DFT results

| formula | method | Ta–N distance in the transition state, breaking bond [Å] | magnitude of the TS imaginary frequency with the slab atoms held fixed [cm^-1] | total net Bader charge of the adsorbed species in the TS geometry [e] | ΔE_ZPE‡ for the forward reaction [eV] |
|---|---|---|---|---|---|
| reaction Ta(N(CH3)2)2(NH3)* → Ta(N(CH3)2)2* + NH3* on N-terminated ε-TaN(10-11) | rev-vdW-DF2 | 3.57 | 106 | -0.20 | -0.07 |